Relaxed structures from a DFT study of Mg in place of Ga paired with Hf in place of Ga at the 180° domain wall on (21-30) in wurtzite GaN

They can include metastable forms and reference structures, such as a clean host or a free molecule. Learned potentials proposed many of the starting structures, and made any amorphous part.

The defect with the wall at one place (Ga106HfMgN108), relaxed in r2SCAN+rVV10:
216
Lattice="10.3488 0 0 0 8.4054 0 -0.0001 2.9988 28.1843" pbc="T T T"
N 2.779 0.241 0.398
N 7.952 0.246 0.4
Ga 4.754 0.259 0.4
Ga 9.928 0.26 0.407
Ga 7.34 2.014 0.75
N 0.195 2.026 0.762
Ga 2.17 2.01 0.751
N 5.363 2.029 0.75
N 2.773 5.657 1.447
N 7.947 5.659 1.449
Ga 4.753 5.661 1.453
Ga 9.926 5.663 1.458
Ga 2.144 7.441 1.75
Ga 7.318 7.444 1.75
N 0.206 7.451 1.77
N 5.38 7.451 1.765
Ga 4.73 2.649 2.451
Ga 9.904 2.649 2.456
N 2.79 2.651 2.463
N 7.963 2.652 2.463
N 0.202 4.441 2.809
Ga 2.144 4.446 2.793
N 5.376 4.441 2.806
Ga 7.319 4.448 2.794
N 2.783 8.052 3.493
Ga 4.73 8.055 3.494
N 7.958 8.053 3.493
Ga 9.904 8.056 3.497
N 0.197 1.447 3.846
Ga 2.144 1.443 3.839
N 5.371 1.447 3.843
Ga 7.319 1.444 3.839
N 2.784 5.047 4.533
Ga 4.73 5.046 4.533
N 7.958 5.047 4.534
Ga 9.905 5.047 4.534
N 0.197 6.847 4.876
Ga 2.146 6.848 4.87
N 5.371 6.847 4.876
Ga 7.32 6.848 4.87
N 2.784 2.046 5.574
Ga 4.733 2.046 5.571
N 7.958 2.047 5.575
Ga 9.907 2.046 5.571
N 0.196 3.847 5.917
Ga 2.143 3.847 5.907
N 5.37 3.847 5.917
Ga 7.317 3.847 5.908
N 2.784 7.446 6.608
Ga 4.731 7.45 6.602
N 7.958 7.447 6.608
Ga 9.906 7.45 6.601
Ga 2.142 0.838 6.945
Ga 7.316 0.839 6.945
N 0.196 0.841 6.955
N 5.37 0.842 6.957
Ga 4.731 4.447 7.648
Ga 9.905 4.447 7.647
N 2.789 4.452 7.643
N 7.963 4.453 7.644
N 0.201 6.242 7.986
Ga 2.142 6.244 7.99
N 5.375 6.242 7.989
Ga 7.316 6.245 7.99
N 2.793 1.443 8.682
N 7.966 1.444 8.683
Ga 4.731 1.452 8.69
Ga 9.905 1.452 8.686
N 0.186 3.236 8.999
Ga 2.165 3.231 8.986
N 5.359 3.237 9.003
Ga 7.338 3.233 8.987
N 2.777 6.861 9.7
Ga 4.753 6.88 9.694
N 7.95 6.864 9.699
Ga 9.925 6.881 9.688
N 0.194 8.648 10.038
Ga 2.169 8.632 10.034
Ga 7.338 8.634 10.036
N 5.363 8.65 10.05
N 2.231 3.843 10.834
N 7.405 3.845 10.833
Ga 0.255 3.86 10.831
Ga 5.43 3.861 10.838
Ga 2.845 5.612 11.181
N 4.82 5.632 11.185
Ga 8.017 5.614 11.18
N 9.993 5.63 11.175
Ga 0.257 9.264 11.867
N 2.237 9.257 11.878
Ga 5.431 9.263 11.887
N 7.409 9.259 11.877
Ga 2.868 2.636 12.184
N 4.806 2.647 12.203
Ga 8.039 2.638 12.184
N 9.978 2.643 12.192
Ga 0.283 6.247 12.872
N 2.224 6.251 12.895
Ga 5.456 6.25 12.887
N 7.398 6.252 12.895
Ga 2.87 8.047 13.223
N 4.81 8.043 13.242
Ga 8.039 8.05 13.221
N 9.982 8.043 13.212
Ga 0.284 3.243 13.918
N 2.229 3.245 13.929
Ga 5.457 3.25 13.934
N 7.404 3.245 13.927
Ga 2.871 5.042 14.274
N 4.817 5.049 14.279
Ga 8.039 5.042 14.273
N 9.989 5.037 14.255
Ga 0.289 8.662 14.914
N 2.234 8.646 14.969
Ga 5.456 8.656 14.967
N 7.401 8.657 14.958
Ga 2.869 2.048 15.316
N 4.816 2.047 15.318
Ga 8.04 2.05 15.315
N 9.995 2.043 15.313
Ga 0.285 5.618 15.972
N 2.233 5.65 16.009
Ga 5.455 5.638 16.014
N 7.402 5.64 16.007
Ga 2.906 7.442 16.338
Ga 7.999 7.444 16.331
N 9.963 7.427 16.254
N 4.842 7.45 16.358
Ga 0.285 2.687 17.038
N 7.401 2.657 17.042
N 2.232 2.644 17.053
Ga 5.454 2.652 17.053
N 4.814 4.449 17.401
Ga 2.869 4.452 17.411
Ga 8.043 4.454 17.408
N 9.995 4.464 17.384
N 2.297 8.045 18.096
Hf 0.25 8.061 18.093
Ga 5.469 8.052 18.105
N 7.44 8.059 18.09
N 4.838 9.857 18.447
Ga 2.9 9.881 18.465
Ga 7.996 9.894 18.465
N 9.956 9.96 18.468
N 2.234 5.048 19.136
Ga 5.455 5.034 19.148
N 7.397 5.029 19.136
Ga 0.282 5.019 19.154
Ga 2.914 6.833 19.536
N 4.859 6.846 19.483
Ga 8.003 6.827 19.519
N 9.935 6.781 19.458
N 2.229 10.452 20.182
Ga 5.449 10.458 20.207
N 7.388 10.46 20.192
Ga 0.275 10.49 20.255
Ga 2.86 3.85 20.549
N 4.806 3.852 20.533
N 9.988 3.875 20.549
Ga 8.041 3.85 20.551
N 2.301 7.444 21.221
N 7.405 7.448 21.242
Ga 5.453 7.451 21.25
Mg 0.262 7.433 21.291
Ga 2.866 9.232 21.583
N 4.823 9.258 21.579
Ga 8.049 9.261 21.591
N 9.962 9.326 21.591
N 2.222 4.443 22.273
Ga 5.448 4.444 22.28
N 7.39 4.436 22.271
Ga 0.265 4.454 22.313
N 4.822 6.241 22.626
Ga 8.046 6.234 22.647
Ga 2.864 6.253 22.617
N 9.951 6.185 22.713
Ga 0.265 9.845 23.319
N 2.224 9.846 23.312
Ga 5.447 9.85 23.323
N 7.39 9.848 23.324
Ga 2.859 3.241 23.656
N 4.806 3.245 23.66
Ga 8.044 3.24 23.66
N 9.987 3.234 23.686
Ga 0.266 6.83 24.372
N 2.223 6.84 24.357
Ga 5.447 6.847 24.359
N 7.387 6.845 24.369
Ga 2.858 8.639 24.693
N 4.806 8.645 24.703
Ga 8.041 8.64 24.698
N 9.986 8.639 24.712
Ga 0.272 3.846 25.41
N 2.217 3.849 25.39
Ga 5.45 3.845 25.396
N 7.392 3.851 25.391
Ga 2.862 5.641 25.743
N 4.804 5.639 25.741
Ga 8.042 5.643 25.749
N 9.98 5.635 25.776
N 2.215 9.245 26.432
N 7.389 9.247 26.435
Ga 0.275 9.252 26.443
Ga 5.451 9.254 26.439
Ga 2.842 11.034 26.735
N 4.822 11.039 26.749
Ga 8.019 11.036 26.738
N 9.997 11.036 26.761
Ga 5.429 6.279 27.446
Ga 0.256 6.279 27.464
N 2.233 6.26 27.455
N 7.402 6.264 27.455
Ga 2.843 8.031 27.788
N 4.817 8.049 27.799
Ga 8.018 8.033 27.791
N 9.993 8.049 27.808

The defect with the wall at one place (Ga106HfMgN108), relaxed in r2SCAN+rVV10:
216
Lattice="10.3488 0 0 0 8.4054 0 -0.0001 2.9988 28.1843" pbc="T T T"
N 2.784 0.243 0.385
N 7.958 0.242 0.385
Ga 4.759 0.259 0.389
Ga 9.934 0.259 0.383
N 0.196 2.028 0.727
Ga 2.172 2.012 0.731
N 5.369 2.03 0.736
Ga 7.344 2.01 0.732
N 2.78 5.657 1.429
Ga 4.758 5.661 1.438
N 7.952 5.656 1.429
Ga 9.932 5.662 1.418
N 0.211 7.446 1.743
Ga 2.15 7.441 1.735
Ga 7.322 7.44 1.735
N 5.384 7.45 1.754
Ga 4.733 2.648 2.438
N 7.966 2.649 2.446
Ga 9.907 2.646 2.423
N 2.791 2.65 2.446
N 0.207 4.441 2.763
Ga 2.151 4.448 2.772
N 5.379 4.441 2.793
Ga 7.319 4.446 2.774
N 2.785 8.049 3.478
N 7.96 8.048 3.48
Ga 9.905 8.047 3.469
Ga 4.733 8.054 3.485
N 0.201 1.435 3.805
Ga 2.15 1.44 3.823
N 5.372 1.447 3.83
Ga 7.318 1.44 3.824
N 7.955 5.045 4.52
N 2.788 5.055 4.509
Ga 4.733 5.054 4.518
Ga 9.9 5.06 4.465
N 0.194 6.847 4.864
Ga 2.15 6.853 4.865
N 5.373 6.851 4.869
Ga 7.32 6.852 4.867
Ga 9.904 2.016 5.523
N 2.788 2.038 5.558
Ga 4.734 2.037 5.565
N 7.956 2.048 5.559
N 0.226 3.825 5.804
Ga 2.189 3.842 5.881
N 5.347 3.849 5.908
Ga 7.284 3.841 5.889
N 7.957 7.448 6.604
N 2.788 7.46 6.593
Ga 4.736 7.456 6.604
Ga 9.904 7.491 6.588
N 0.195 0.862 6.934
N 5.375 0.847 6.952
Ga 2.146 0.852 6.959
Ga 7.32 0.851 6.961
N 7.892 4.444 7.646
N 2.75 4.457 7.641
Hf 9.94 4.459 7.644
Ga 4.72 4.45 7.656
Ga 2.194 6.292 8.015
N 5.351 6.255 7.997
Ga 7.289 6.28 8.015
N 0.233 6.357 8.017
N 2.792 1.427 8.686
Ga 4.734 1.433 8.698
N 7.956 1.446 8.686
Ga 9.908 1.417 8.704
N 0.254 3.18 9.009
N 5.331 3.244 9.034
Ga 2.186 3.225 9.069
Ga 7.276 3.232 9.087
N 2.801 6.858 9.742
N 7.96 6.85 9.733
Ga 4.74 6.856 9.758
Ga 9.915 6.888 9.806
N 0.202 8.678 10.099
Ga 2.148 8.653 10.101
N 5.383 8.655 10.083
Ga 7.33 8.654 10.1
N 2.784 3.846 10.793
Ga 4.736 3.849 10.8
N 7.888 3.842 10.772
Mg 9.928 3.831 10.842
Ga 7.323 5.63 11.134
N 0.228 5.724 11.142
Ga 2.14 5.659 11.142
N 5.366 5.656 11.129
N 2.8 9.239 11.822
Ga 4.742 9.247 11.831
N 7.967 9.246 11.823
Ga 9.925 9.257 11.864
Ga 2.143 2.631 12.197
N 5.368 2.639 12.176
Ga 7.326 2.652 12.168
N 0.238 2.582 12.264
N 2.799 6.246 12.874
Ga 4.742 6.248 12.874
N 7.965 6.245 12.863
Ga 9.924 6.243 12.869
N 0.203 8.037 13.237
Ga 2.145 8.044 13.211
N 5.383 8.049 13.211
Ga 7.331 8.045 13.207
N 2.802 3.243 13.919
Ga 4.742 3.245 13.91
N 7.966 3.238 13.908
Ga 9.923 3.228 13.923
Ga 2.148 5.038 14.249
Ga 7.331 5.037 14.244
N 0.203 5.037 14.263
N 5.383 5.044 14.254
Ga 4.739 8.649 14.947
N 2.797 8.655 14.942
N 7.972 8.653 14.941
Ga 9.917 8.649 14.96
N 0.209 2.033 15.327
Ga 2.147 2.041 15.299
N 5.385 2.037 15.292
Ga 7.327 2.04 15.294
N 2.8 5.646 15.986
N 7.974 5.643 15.983
Ga 4.738 5.652 15.99
Ga 9.914 5.65 15.993
N 0.192 7.434 16.311
Ga 2.17 7.435 16.289
N 5.367 7.438 16.3
Ga 7.346 7.432 16.286
N 2.787 2.662 17.006
Ga 4.76 2.677 16.997
N 7.955 2.658 17.006
Ga 9.933 2.677 17.014
Ga 2.171 4.431 17.342
Ga 7.346 4.43 17.339
N 0.196 4.447 17.358
N 5.372 4.447 17.35
N 2.237 8.048 18.136
N 7.409 8.044 18.133
Ga 0.261 8.062 18.142
Ga 5.435 8.061 18.136
Ga 2.849 9.816 18.485
N 4.825 9.831 18.486
Ga 8.019 9.812 18.486
N 9.994 9.829 18.498
Ga 0.262 5.06 19.193
N 2.242 5.056 19.185
Ga 5.436 5.058 19.189
N 7.415 5.054 19.183
Ga 2.871 6.841 19.485
N 4.809 6.848 19.501
Ga 8.045 6.838 19.485
N 9.983 6.848 19.505
Ga 0.284 10.451 20.192
N 2.226 10.454 20.198
Ga 5.458 10.451 20.187
N 7.399 10.453 20.199
Ga 2.87 3.845 20.529
N 4.812 3.838 20.542
Ga 8.044 3.844 20.528
N 9.987 3.838 20.544
N 2.231 7.45 21.229
N 7.405 7.449 21.228
Ga 0.285 7.453 21.232
Ga 5.459 7.452 21.23
Ga 2.87 9.246 21.575
N 4.818 9.249 21.579
Ga 8.044 9.246 21.575
N 9.992 9.249 21.582
Ga 0.284 4.444 22.27
N 2.231 4.444 22.27
Ga 5.458 4.444 22.268
N 7.405 4.444 22.269
Ga 2.868 6.246 22.605
N 4.818 6.244 22.611
Ga 8.042 6.245 22.605
N 9.992 6.244 22.612
Ga 0.281 9.848 23.307
N 2.231 9.85 23.31
Ga 5.455 9.848 23.306
N 7.405 9.849 23.31
Ga 2.872 3.245 23.644
Ga 8.046 3.244 23.643
N 4.818 3.244 23.653
N 9.992 3.244 23.653
Ga 0.283 6.847 24.337
N 2.231 6.844 24.343
Ga 5.458 6.847 24.338
N 7.405 6.843 24.343
Ga 2.873 8.641 24.681
N 4.819 8.644 24.693
Ga 8.047 8.641 24.68
N 9.993 8.644 24.691
Ga 0.283 3.844 25.383
N 2.226 3.85 25.38
Ga 5.458 3.844 25.384
N 7.4 3.849 25.379
Ga 2.873 5.642 25.726
N 4.814 5.64 25.725
Ga 8.047 5.641 25.725
N 9.988 5.639 25.722
N 2.223 9.246 26.419
N 7.396 9.245 26.418
Ga 0.284 9.254 26.421
Ga 5.458 9.254 26.426
Ga 2.851 11.035 26.723
N 4.83 11.039 26.739
Ga 8.024 11.034 26.722
N 10.003 11.038 26.735
Ga 0.264 6.278 27.424
N 2.239 6.261 27.435
Ga 5.436 6.278 27.43
N 7.411 6.258 27.435
Ga 2.851 8.032 27.772
N 4.826 8.047 27.785
Ga 8.02 8.029 27.77
N 9.995 8.045 27.773

The defect with the wall at one place (Ga106HfMgN108), relaxed in r2SCAN+rVV10:
216
Lattice="10.3488 0 0 0 8.4054 0 -0.0001 2.9988 28.1843" pbc="T T T"
N 2.783 0.243 0.392
N 7.956 0.244 0.392
Ga 4.757 0.26 0.394
Ga 9.931 0.26 0.395
N 0.195 2.029 0.742
Ga 2.17 2.012 0.74
N 5.368 2.029 0.742
Ga 7.343 2.013 0.739
N 2.778 5.657 1.44
Ga 4.757 5.661 1.446
N 7.952 5.657 1.44
Ga 9.931 5.661 1.445
Ga 2.148 7.442 1.741
Ga 7.322 7.442 1.74
N 0.21 7.45 1.755
N 5.383 7.45 1.757
Ga 4.734 2.648 2.442
Ga 9.908 2.648 2.441
N 2.792 2.65 2.453
N 7.967 2.651 2.453
N 0.206 4.439 2.796
Ga 2.149 4.446 2.784
N 5.38 4.44 2.798
Ga 7.322 4.446 2.784
N 2.788 8.051 3.484
Ga 4.734 8.055 3.485
N 7.961 8.053 3.482
Ga 9.908 8.055 3.481
N 0.201 1.446 3.832
Ga 2.149 1.443 3.83
N 5.375 1.447 3.835
Ga 7.323 1.444 3.829
N 2.788 5.045 4.524
Ga 4.735 5.046 4.525
N 7.962 5.047 4.524
Ga 9.909 5.044 4.52
N 0.202 6.845 4.856
Ga 2.151 6.846 4.86
N 5.374 6.847 4.866
Ga 7.323 6.848 4.857
N 2.788 2.045 5.567
Ga 4.737 2.045 5.564
N 7.962 2.047 5.565
Ga 9.912 2.044 5.559
N 0.201 3.845 5.903
Ga 2.147 3.846 5.899
N 5.375 3.846 5.91
Ga 7.322 3.847 5.899
N 2.787 7.444 6.598
N 7.962 7.448 6.593
Ga 9.91 7.45 6.575
Ga 4.734 7.451 6.592
N 0.199 0.836 6.943
Ga 2.146 0.836 6.939
Ga 7.32 0.839 6.937
N 5.373 0.842 6.951
Ga 4.736 4.446 7.641
Ga 9.91 4.443 7.632
N 2.794 4.451 7.634
N 7.967 4.454 7.636
N 0.207 6.242 7.956
Ga 2.15 6.244 7.984
N 5.376 6.244 7.978
Ga 7.313 6.247 7.97
N 2.795 1.434 8.678
N 7.971 1.445 8.674
Ga 9.909 1.444 8.676
Ga 4.734 1.451 8.686
N 0.2 3.223 8.972
Ga 2.18 3.226 8.977
N 5.361 3.237 8.998
Ga 7.34 3.233 8.981
Ga 9.901 6.897 9.628
N 2.787 6.856 9.696
Ga 4.766 6.886 9.687
N 7.936 6.879 9.68
N 0.194 8.644 10.046
Ga 2.175 8.627 10.042
Ga 7.333 8.65 10.039
N 5.362 8.656 10.05
Ga 0.257 3.827 10.799
N 2.235 3.841 10.826
N 7.407 3.841 10.827
Ga 5.435 3.851 10.84
Ga 7.973 5.62 11.149
N 9.976 5.606 11.072
Ga 2.891 5.597 11.169
N 4.855 5.636 11.177
Ga 0.259 9.304 11.879
N 2.236 9.254 11.882
Ga 5.429 9.27 11.895
N 7.406 9.274 11.873
Ga 2.865 2.641 12.201
N 4.801 2.651 12.204
Ga 8.04 2.65 12.202
N 9.981 2.665 12.189
N 2.292 6.246 12.896
Hf 0.247 6.264 12.888
Ga 5.47 6.253 12.902
N 7.433 6.265 12.89
Ga 2.895 8.078 13.261
N 4.827 8.05 13.252
Ga 7.992 8.096 13.263
N 9.945 8.156 13.273
N 2.231 3.247 13.934
N 7.393 3.231 13.936
Ga 0.281 3.224 13.961
Ga 5.454 3.239 13.954
Ga 2.91 5.029 14.338
N 4.855 5.048 14.283
Ga 8.001 5.026 14.319
N 9.933 4.984 14.257
N 2.225 8.649 14.983
Ga 5.446 8.657 15.012
N 7.383 8.659 14.994
Ga 0.273 8.69 15.061
Ga 2.854 2.048 15.348
N 4.801 2.051 15.332
N 9.983 2.074 15.349
Ga 8.035 2.05 15.35
N 2.297 5.643 16.022
N 7.401 5.648 16.041
Ga 5.45 5.65 16.049
Mg 0.258 5.633 16.09
Ga 2.862 7.431 16.384
N 4.818 7.457 16.38
Ga 8.045 7.461 16.392
N 9.957 7.525 16.392
N 2.218 2.641 17.074
Ga 5.444 2.643 17.081
N 7.385 2.635 17.073
Ga 0.26 2.654 17.115
N 4.817 4.441 17.426
Ga 8.041 4.434 17.446
Ga 2.859 4.453 17.417
N 9.947 4.385 17.512
Ga 0.262 8.044 18.118
N 2.219 8.045 18.112
Ga 5.444 8.049 18.122
N 7.385 8.047 18.123
Ga 2.851 9.845 18.462
N 4.801 9.849 18.462
Ga 8.037 9.845 18.466
N 9.981 9.837 18.488
Ga 0.261 5.028 19.173
N 2.218 5.042 19.158
Ga 5.442 5.045 19.161
N 7.382 5.047 19.169
Ga 2.85 6.844 19.499
N 4.8 6.846 19.502
Ga 8.033 6.844 19.503
N 9.98 6.84 19.512
N 2.218 10.448 20.198
Ga 5.444 10.45 20.194
N 7.392 10.45 20.197
Ga 0.266 10.45 20.207
Ga 2.855 3.844 20.539
N 4.803 3.842 20.545
Ga 8.035 3.845 20.544
N 9.98 3.839 20.578
Ga 0.269 7.445 21.235
N 2.219 7.447 21.236
Ga 5.445 7.446 21.231
N 7.393 7.448 21.238
Ga 2.857 9.247 21.578
N 4.807 9.247 21.581
Ga 8.033 9.248 21.579
N 9.981 9.244 21.592
Ga 0.273 4.444 22.288
N 2.222 4.445 22.277
Ga 5.446 4.444 22.271
N 7.393 4.446 22.279
Ga 2.86 6.245 22.616
N 4.808 6.245 22.619
Ga 8.034 6.245 22.617
N 9.982 6.245 22.628
Ga 0.272 9.847 23.318
N 2.222 9.848 23.316
Ga 5.447 9.848 23.311
N 7.396 9.849 23.316
Ga 2.864 3.243 23.651
N 4.81 3.244 23.659
Ga 8.038 3.244 23.652
N 9.984 3.242 23.671
Ga 0.276 6.849 24.349
Ga 5.45 6.847 24.345
N 2.224 6.844 24.352
N 7.398 6.844 24.353
Ga 2.866 8.642 24.689
N 4.812 8.645 24.7
Ga 8.04 8.642 24.689
N 9.986 8.645 24.705
Ga 0.278 3.844 25.396
Ga 5.452 3.844 25.39
N 2.22 3.85 25.387
N 7.394 3.851 25.388
Ga 2.867 5.642 25.734
N 4.809 5.64 25.732
Ga 8.042 5.642 25.735
N 9.983 5.64 25.736
N 2.218 9.246 26.428
N 7.392 9.246 26.428
Ga 0.28 9.254 26.436
Ga 5.454 9.254 26.433
Ga 2.847 11.035 26.73
N 4.825 11.039 26.744
Ga 8.02 11.036 26.73
N 10 11.038 26.748
Ga 0.259 6.279 27.438
N 2.235 6.261 27.444
Ga 5.433 6.279 27.436
N 7.408 6.262 27.444
Ga 2.847 8.031 27.781
N 4.821 8.047 27.793
Ga 8.021 8.032 27.781
N 9.995 8.047 27.794

The defect with the wall at one place (Ga106HfMgN108), relaxed in r2SCAN+rVV10:
216
Lattice="10.3488 0 0 0 8.4054 0 -0.0001 2.9988 28.1843" pbc="T T T"
N 2.783 0.244 0.391
N 7.956 0.244 0.392
Ga 4.758 0.259 0.394
Ga 9.931 0.26 0.393
N 0.195 2.029 0.739
Ga 2.17 2.012 0.738
N 5.368 2.029 0.741
Ga 7.344 2.012 0.738
N 2.778 5.657 1.44
Ga 4.757 5.661 1.446
N 7.952 5.657 1.439
Ga 9.931 5.661 1.444
Ga 2.148 7.442 1.74
Ga 7.322 7.442 1.74
N 0.21 7.449 1.753
N 5.384 7.45 1.758
Ga 4.734 2.649 2.441
Ga 9.908 2.649 2.438
N 2.793 2.651 2.451
N 7.966 2.651 2.451
N 0.206 4.439 2.794
Ga 2.149 4.446 2.784
N 5.38 4.441 2.8
Ga 7.322 4.446 2.784
N 2.788 8.052 3.483
Ga 4.734 8.054 3.486
N 7.961 8.052 3.482
Ga 9.908 8.055 3.478
N 0.201 1.446 3.827
Ga 2.148 1.443 3.827
N 5.375 1.447 3.833
Ga 7.322 1.443 3.827
N 2.788 5.046 4.525
Ga 4.734 5.047 4.527
N 7.962 5.046 4.525
Ga 9.908 5.045 4.518
N 0.202 6.845 4.853
Ga 2.152 6.848 4.859
N 5.374 6.848 4.87
Ga 7.323 6.848 4.859
N 2.788 2.046 5.562
Ga 4.736 2.045 5.56
N 7.962 2.046 5.561
Ga 9.91 2.044 5.552
N 0.201 3.842 5.899
Ga 2.15 3.845 5.903
N 5.374 3.845 5.912
Ga 7.323 3.846 5.903
N 2.79 7.449 6.598
Ga 4.739 7.449 6.601
N 7.961 7.449 6.597
Ga 9.91 7.449 6.573
N 0.201 0.839 6.935
Ga 2.148 0.843 6.936
N 5.374 0.845 6.949
Ga 7.32 0.844 6.937
N 2.787 4.443 7.64
Ga 4.735 4.447 7.639
N 7.962 4.444 7.639
Ga 9.909 4.444 7.621
N 0.204 6.246 7.949
Ga 2.15 6.242 7.969
N 5.372 6.246 7.99
Ga 7.316 6.243 7.97
N 2.794 1.447 8.673
Ga 4.737 1.444 8.683
N 7.966 1.449 8.672
Ga 9.909 1.434 8.664
N 0.209 3.224 8.993
Ga 2.151 3.238 9.022
N 5.375 3.242 9.028
Ga 7.315 3.241 9.022
N 2.8 6.848 9.712
Ga 4.745 6.856 9.731
N 7.969 6.853 9.705
Ga 9.901 6.872 9.654
N 0.194 8.639 10.032
Ga 2.176 8.639 10.027
N 5.361 8.643 10.041
Ga 7.34 8.643 10.028
Ga 9.916 3.842 10.685
N 2.782 3.854 10.736
Ga 4.767 3.876 10.745
N 7.951 3.862 10.728
N 0.19 5.622 10.972
Ga 2.2 5.623 11.051
Ga 7.351 5.637 11.071
N 5.38 5.652 11.096
N 2.236 9.248 11.872
Ga 0.263 9.312 11.863
Ga 5.429 9.27 11.883
N 7.402 9.266 11.865
Ga 2.849 2.616 12.242
N 4.819 2.632 12.23
Ga 8.02 2.628 12.237
N 10 2.656 12.208
Hf 0.186 6.265 12.909
N 2.255 6.251 12.918
Ga 5.461 6.263 12.944
N 7.485 6.266 12.915
N 4.819 8.05 13.249
Ga 2.884 8.066 13.255
Ga 8 8.1 13.263
N 9.95 8.179 13.272
N 2.226 3.25 13.943
Ga 5.451 3.239 13.95
N 7.386 3.234 13.945
Ga 0.28 3.215 13.959
Ga 2.896 5.036 14.329
N 4.843 5.046 14.284
Ga 8.006 5.022 14.327
N 9.931 4.961 14.277
N 2.228 8.652 14.981
Ga 5.443 8.661 15.012
N 7.381 8.661 14.993
Ga 0.276 8.693 15.061
N 4.802 2.054 15.337
Ga 2.856 2.047 15.356
Ga 8.037 2.048 15.358
N 9.983 2.072 15.358
N 2.299 5.642 16.023
N 7.396 5.646 16.046
Mg 0.261 5.628 16.098
Ga 5.446 5.65 16.055
Ga 2.86 7.431 16.382
N 4.817 7.458 16.379
Ga 8.043 7.46 16.39
N 9.956 7.522 16.389
N 2.217 2.642 17.077
Ga 5.444 2.643 17.084
N 7.385 2.636 17.077
Ga 0.26 2.654 17.118
N 4.816 4.441 17.428
Ga 2.859 4.453 17.418
Ga 8.041 4.434 17.451
N 9.946 4.384 17.518
Ga 0.261 8.043 18.115
N 2.218 8.045 18.111
Ga 5.444 8.049 18.122
N 7.386 8.047 18.123
Ga 2.851 9.844 18.464
N 4.801 9.848 18.464
Ga 8.038 9.844 18.468
N 9.981 9.835 18.49
Ga 0.261 5.028 19.176
N 2.219 5.042 19.159
Ga 5.442 5.045 19.163
N 7.382 5.048 19.172
Ga 2.85 6.844 19.498
N 4.8 6.847 19.502
Ga 8.033 6.844 19.503
N 9.98 6.84 19.511
Ga 0.266 10.449 20.208
N 2.218 10.448 20.198
Ga 5.444 10.449 20.195
N 7.392 10.45 20.198
Ga 2.855 3.843 20.54
N 4.803 3.842 20.545
Ga 8.036 3.844 20.546
N 9.98 3.837 20.58
Ga 0.269 7.445 21.234
N 2.219 7.447 21.235
Ga 5.445 7.447 21.23
N 7.393 7.448 21.238
Ga 2.858 9.246 21.578
N 4.807 9.247 21.582
Ga 8.033 9.247 21.58
N 9.981 9.243 21.593
Ga 0.273 4.444 22.289
N 2.222 4.445 22.277
Ga 5.446 4.444 22.272
N 7.393 4.445 22.279
Ga 2.86 6.245 22.615
N 4.808 6.245 22.619
Ga 8.035 6.245 22.617
N 9.983 6.245 22.627
Ga 0.272 9.847 23.317
N 2.223 9.848 23.316
Ga 5.447 9.847 23.312
N 7.396 9.849 23.317
Ga 2.864 3.243 23.651
N 4.811 3.243 23.659
Ga 8.038 3.244 23.653
N 9.984 3.241 23.671
Ga 0.276 6.848 24.348
Ga 5.45 6.847 24.344
N 2.224 6.844 24.351
N 7.398 6.844 24.352
Ga 2.866 8.642 24.688
N 4.812 8.644 24.699
Ga 8.04 8.642 24.689
N 9.986 8.644 24.704
Ga 0.278 3.844 25.396
Ga 5.452 3.844 25.39
N 2.221 3.85 25.387
N 7.394 3.85 25.388
Ga 2.868 5.642 25.733
N 4.809 5.64 25.732
Ga 8.042 5.642 25.734
N 9.983 5.64 25.734
N 2.218 9.246 26.427
N 7.392 9.246 26.427
Ga 0.28 9.254 26.435
Ga 5.454 9.254 26.433
Ga 2.847 11.035 26.729
N 4.826 11.039 26.744
Ga 8.02 11.035 26.73
N 9.999 11.038 26.747
Ga 0.26 6.279 27.436
N 2.235 6.262 27.443
Ga 5.433 6.279 27.435
N 7.409 6.261 27.443
Ga 2.847 8.031 27.781
N 4.822 8.047 27.793
Ga 8.021 8.031 27.781
N 9.995 8.046 27.793
